According to DFT (LDA), NaH (Fm-3m) has a calculated E_gap of 3.5 eV.